## AuCu4Ag (space group F-43m)
TM results
mean atomic volume: 13 Å³ per atom

## BaAg₂SiSe₂Te₂ (space group No. 5)
DFT-HSE06 results
remark: without LO-TO splitting
highest phonon wavenumber at q = 0 (without LO–TO splitting): 422 1/cm

## Sr₂OIBr (space group No. 46)
DFT-PBEsol results
Hill-averaged shear modulus GH: 9.24 GPa
polycrystalline Young's modulus (Hill): 24.98 GPa
highest zone-center phonon frequency of the computed cell: 461.4 1/cm
mixing energy relative to Sr₂OI₂ and Sr₂OBr₂ in the Ibam structure: 8.712 meV per atom
VRH Poisson's ratio: 0.351
polycrystalline longitudinal sound velocity: 2.966 km/s

## CdZn₂S₃ (space group No. 156), (112̄0)-plane biaxial strain: +2.4%, cell clamped out of plane
DFT (LDA) results
electron effective mass: 0.14 m_e

## Ti₃WC₂As₂ (space group No. 156)
PBEsol+SOC results
computed band gap Eg: 0.0 eV

## WRuAg₂ (space group No. 40)
DFT-r2SCAN results
remark: doubtful
electron-phonon resistivity at 300 K: 99 micro-ohm cm

## SnHfO3 (space group R3m)
PET-MAD-S 1.6+D3(BJ) (machine-learned potential) results
Hill-averaged shear modulus GH: 53.44 GPa
polycrystalline Young's modulus (Hill): 141.2 GPa
stiffness matrix element C11: 247.0 GPa
stiffness matrix element C12: 129.1 GPa
stiffness matrix element C13: 84.60 GPa
stiffness matrix element C33: 153.0 GPa

## Cs₂H₂TeSe (space group No. 1)
AFQMC results
atomisation energy per atom: 2.635 eV per atom

## Fr₄AuBr₃ (space group No. 65)
r2SCANh results
mean atomic volume: 52 Å³ per atom

## ordered GaAs₀.₅Sb₀.₅ (space group No. 156), uniaxial strain ∥ [112̄0]: -1.2%
r2SCAN+D3(BJ) results
energy relative to the unstrained structure: 1.018 meV per atom
uniaxial stress (tension positive): -1.122 GPa

## BaCaBO3F (space group P-6)
DFT (LDA) results
mean atomic volume: 14 Å³ per atom

## Li2BaTe2 (space group P-3m1)
DFT-r2SCAN results
remark: doubtful
electron effective mass: 0.60 m_e

## HgSc₂Se₄ (space group No. 111)
DFT (LDA) results
frequency of the lowest Γ-point optical mode (negative values denote imaginary frequencies): 17.99 1/cm

## SrCuInSe₃ (space group No. 11)
DFT-PBEsol results
formation energy from the elements: -0.9 eV per atom

## Y₂HfN₂ (space group No. 12)
r2SCAN+D3(BJ) results
a-axis length: 5.810 Å
cell length b: 3.357 Å
lattice parameter c: 8.645 Å
ρ: 7.749 g/cm3
average nearest-neighbor distance ⟨dNN⟩: 2.331 Å
mean nearest-neighbour (NN) distance of yttrium for a coordination number of 3: 2.393 Å

## TaNi₅ (space group No. 216)
r2SCAN+rVV10 results
D(E) averaged from about 0.2 eV below to about 0.2 eV above EF: 0.700 states/eV per atom

## BeCd₃S₄ (space group No. 215)
DFT-HSE06 results
computed minimum direct band gap: 2.790 eV

## In3GaAl2N6 (space group P3m1)
DFT-PBEsol results
bulk modulus B: 160 GPa

## CdHgZn2S4 (space group Cm), at 2 GPa
DFT-r2SCAN results
mean atomic volume: 22 Å³ per atom

## Pb2HgSnSe4 (space group P2/m)
DFT-r2SCAN results
D(E) averaged from about 0.2 eV below to about 0.2 eV above EF: 0.112 states/eV per atom

## In4S3SeTe2 (space group R3m), on the lattice of Sb4S3SeTe2
HSE06+D3(BJ) results
computed band gap Eg: 0.0 eV

## CaMg₂Zn₃ (space group No. 123)
MACE-MPA-0 (machine-learned potential) results
formation energy from the elements: -0.1 eV per atom

## TiPdCu₂ (space group No. 59), using the TiPdAu₂ cell parameters
DFT (LDA) results
D(E) averaged from about 0.2 eV below to about 0.2 eV above EF: 0.736 states/eV per atom

## Tl₂Se (space group No. 164)
SevenNet-0 (machine-learned potential) results
remark: doubtful: it relaxed to a cell whose proportions differ from the given one's by over 8%; without LO-TO splitting
highest phonon wavenumber at q = 0 (without LO–TO splitting): 119 1/cm